Computed values

L12 CoNi$_3$; PBEsol; bulk modulus B$_0$: 228 GPa
ordered Sn$_{0.5}$Ge$_{0.5}$STe (space group Pm); PBE+D3(BJ); volume: 25.0 A^3/atom